First-principles data

Within r2SCAN+rVV10, the reaction [C2H3O2]* + Hf(OiPr)4 → OiPr* + [C2H3O2]Hf(OiPr)3 (Hf(OiPr)4 = tetraisopropoxohafnium) at a full inhibitor layer of acetic acid (bound by AcOH + OH* → C2H3O2* + H2O; 3.4 per nm²) on OH-terminated amorphous SiO2 (4.1 OH nm⁻²) (1.45 nm² surface unit cell) (remark: an unconfirmed saddle; one patch of a glass that a learned potential made; the slab has a lower form) is found to have a Bader charge on the reacting Si atom in the transition state of 3.32 e and a Bader charge on the reacting Hf atom in the transition state of 2.67 e.